{"formula": "B3PAsSb", "sg": "P3m1", "case": "(11-20)-oriented surface, 3.4 Å thick layer", "xc": "LDA", "average nearest-neighbour interatomic distance [Å]": 1.944, "slab thickness between the outermost nuclei [Å]": 2.482, "smallest interatomic separation [Å]": 1.822}
{"formula": "Nb3VN4", "sg": "P-6m2", "case": "C-for-N substitution (next to 6 Nb), doped with 6.25% carbon", "xc": "r²SCAN", "lattice constant a [Å]": 2.937, "unit-cell parameter c [Å]": 10.91, "mean dopant-site bond length (CN = 6) [Å]": 2.187, "change in average atomic volume [%]": 0.247}